Calculated properties

Calculations on a Ga atom (in C2H6Ga; bonded to 2 C, and to C of the surface) of reacted GaMe3 (split into C2H6Ga (on C) and CH3 (on Si)) on clean 4H-SiC(11-20) surface (coverage 0.93 × 10¹⁴ cm⁻²) with HSE06 ΔSCF on r2SCAN+rVV10 geometries (remark: its lab check passed, but had no case like this; its calibration, in a metal, may not carry over; other products may be lower) yield a core-level Ga 2p3/2 binding energy (from the vacuum level of the adsorbate-free surface, calibrated to one measured line) of 1122.68 eV.
Calculations on a surface Ga atom (bonded to 3 O, and to Cl of the adsorbate; 0.3 Å below the adsorbate-free surface's top heavy atom; one of 5 alike) beside reacted TaCl5 (split into Cl4Ta (on Ga and O) and Cl (on Ga)) on β-Ga2O3 (010) surface without adsorbates (coverage 0.73 × 10¹⁴ cm⁻²) with r2SCAN ΔSCF on r2SCAN+rVV10 geometries (remark: its lab check passed, but had no case like this; the surface is metastable, as it has a lower form; its calibration, in a metal, may not carry over; other products may be lower) yield a core-level Ga 2p3/2 binding energy (from the vacuum level of the adsorbate-free surface, calibrated to one measured line) of 1123.37 eV.
With HSE06 ΔSCF on r2SCAN+rVV10 geometries, we obtain for a Ga atom (in CH3Ga; bonded to C, and to 2 N of the surface) of reacted GaMe3 (split into CH3Ga (on N) and 2 × CH3 (on Si)) on bare β-Si3N4(10-10) (coverage 0.76 per nm²) (remark: its lab check passed, but had no case like this; its calibration, in a metal, may not carry over; other products may be lower) a core-level Ga 2p3/2 binding energy (from the vacuum level of the adsorbate-free surface, calibrated to one measured line) of 1123.91 eV.